Computed values

We ran r2SCAN on S at the Σ3 (111)[1-10] symmetric tilt grain boundary in bcc Mo (substituting on the most compressed Mo site, one solute atom per 0.69 nm²) (remark: this method missed its lab check) and found that its ΔE_seg (bulk Mo substitutional reference, negative = exothermic segregation) is -2.23 eV.
When Cl at the coincidence interface of Mo(110) with Ru(0001) (one solute atom per 1.05 nm², matched at 15:16 surface cells, rotated by 24.7°, Ru strained by 3% and 0.9%) is calculated with r2SCAN (remark: not checked against measurements; an idealized interface, with no sites tried inside the Ru), the segregation energy at the most stable site, relative to a substitutional site in bulk Mo (negative = favorable segregation) is -1.38 eV.
When Al at the Mo(001)/TiN(001) coincidence interface (1 solute per 0.79 nm², 8:9 surface unit cell match, twist angle 45°, TiN strain -0.7% and -0.7%) is calculated with r2SCAN (remark: not checked against measurements; an idealized interface, with no sites tried inside the TiN), the segregation energy at the most stable site, relative to a substitutional site in bulk Mo (negative = favorable segregation) is -1.02 eV.